Calculated properties

We ran GGA-PBEsol on BaCu2O2 (I41/amd) and found that its median photon energy hν for optical transitions is 4.478 eV. We ran HISS on the (001) surface of Au3CuIn (P21/c) (16.6 Å film) and found that its calculated energy band gap is 0.00 eV. When Bi2CoLa4 (#139) is calculated with GGA-PBEsol, the mean atomic volume is 30.9 Å^3/atom. We ran r²SCAN on Pt3Nb2 (#71) and found that its unit-cell edge length a is 2.797 Å, its unit-cell edge length b is 4.018 Å, its unit-cell edge length c is 14.28 Å, its ρ is 15.95 g/cc, its avg. NN distance rNN is 2.777 Å and its min. internuclear distance is 2.772 Å. When NaBaSF (#129) is calculated with r²SCAN, the mean atomic volume is 22.5 Å^3/atom. When CuBa2P2O8 (001) (#12) (19.8-Å-thick slab) is calculated with GGA-PBEsol (remark: not the ground state), the highest spin magnetic moment among all atomic sites is 0.622 μB. We ran r²SCAN on a neutral V_Ge center (site 1 of 2) in Fe2YLaCGe2 (#8) (cell size N_atoms = 28) (remark: doubtful) and found that its N(E) within ~0.4 eV of EF is 0.457 states/eV per atom, its near-EF spin polarization is -5.99 %, its net μ_spin per cell is 0.312 μB and its highest spin magnetic moment among all atomic sites is 2.485 μB. When a Hf_Zr center (site 3 of 3) in Zr5ScN6 (#12) (1-in-15 replacement) is calculated with r²SCAN (remark: doubtful: two programs disagree under PBEsol), the substitution energy is 0.04 eV. When SnIn2AgSr (#107) is calculated with BEEF-vdW, the N(E) within ~0.2 eV of EF is 0.224 states/eV per atom. When a neutral Zn-on-Cd antisite (site 2 of 2) in CdZnO2 (R3m) (32-atom cell) is calculated with PBEsol+D3(BJ), the calculated energy separation between the highest filled and lowest empty states is 0.000 eV. When a neutral Va_C center (next to 6 Ta) in VW2Ta5C8 (#8) (cell size N_atoms = 48) is calculated with r²SCAN, the average outward relaxation of the first-neighbor shell around the defect is 0.060 Å and the maximum host-atom displacement is 0.107 Å. We ran SOGGA on Mg2ZrFeRh4 (P4/mmm) and found that its net spin moment is 0.53 μ_B/atom. When a Te_S center in CdMg3S4 (#215) (1-in-16 replacement) is calculated with AM05, the substitution energy is 1.15 eV. When Bi substituting for Si (site 1 of 3) in breyite (CaSiO3) (P-1) (1 in 6) is calculated with HSE, the calculated largest gap near EF is 3.782 eV, the calculated energy separation between the highest filled and lowest empty states is 1.620 eV, the net μ_spin per cell is 1 μB and the highest spin magnetic moment among all atomic sites is 0.335 μB. We ran HSE12s on a (100) slab of WTa2B2 (~12 Å thick, indexed on the ordered crystal's axes, outermost Ta replaced by Mo) and found that its N(E) within ~0.2 eV of EF is 0.356 states/eV per atom. We ran GGA-PBEsol on Hf4SiP (#124) and found that its N(E) within ~0.4 eV of EF is 0.399 states/eV per atom. When an As_Mo center (site 1 of 2) in molybdenum mononitride (MoN) (#194) (1-in-16 replacement) is calculated with r²SCAN, the N(E) within ~0.4 eV of EF is 0.364 states/eV per atom. We ran HSE on F substituting for O (2-fold site) in PdHgRh2O6 (Cmmm) (1 in 18) and found that its substitution energy is -1.99 eV. When CuKTe (11-20) (#187) (11.0-Å-thick slab) is calculated with HLE16, the valence band maximum below the vacuum level is 4.95 eV. We ran B1WC on a neutral Ar_i center in CrHgF6 (#148) (cell size N_atoms = 32) (remark: doubtful) and found that its calculated largest gap near EF is 2.143 eV. We ran HSE on Sc3As2 (010) (#62) (3.9-Å-thick slab) and found that its N(E) within ~0.2 eV of EF is 0.880 states/eV per atom. We ran HSE on vanadium on the niobium site (next to 12 Cr, 3 Nb and 1 W) in Cr8WNb3 (#156) (1-in-9 replacement) and found that its substitution energy is 0.32 eV. When a Cd_Na center (5-fold site) in disodium manganese diphosphate (Na2MnP2O7) (#2) (1-in-8 replacement) is calculated with r²SCAN (remark: doubtful: two programs disagree under PBEsol), the net μ_spin per cell is 21 μB. We ran HSE on an Ag_Cu center in HfCuScSe4 (#74) (1-in-4 replacement) and found that its calculated largest gap near EF is 0.743 eV and its calculated energy separation between the highest filled and lowest empty states is 0.743 eV. When Ga5P2Sb3 (010) (#44) (10.3-Å-thick slab) is calculated with HSEsol, the valence band maximum below the vacuum level is 5.13 eV. We ran RPA@PBEsol on L10 PtCo (#123) (remark: doubtful: it includes the strain energy of another functional's geometry) and found that its mixing energy relative to Co and Pt in the Fm-3m structure is -152.5 meV atom⁻¹. When WMg3N4 (#12) is calculated with PET-OMat-S+D3(BJ) (machine-learned potential), the mean atomic volume is 12.0 Å^3/atom. We ran GGA-PBEsol on GaCoGe (110) (#216) (5.9-Å-thick slab) and found that its surface formation energy is 1.39 J m-2. We ran HSE on SnSi11 (#157) and found that its calculated largest gap near EF is 0.900 eV and its calculated energy separation between the highest filled and lowest empty states is 0.900 eV. We ran r²SCAN on a Si_Sb center in CdSb2 (#98) (1-in-16 replacement) and found that its substitution energy is 1.42 eV. We ran GGA-PBEsol on a neutral V_Ni center in GaZnNi (#47) (36-atom supercell, referenced to the pure elements) and found that its formation energy E_f is 1.45 eV. When Cu13Pt2 (100) (#2) (10.6-Å-thick slab) is calculated with HSE, the N(E) within ~0.2 eV of EF is 0.252 states/eV per atom.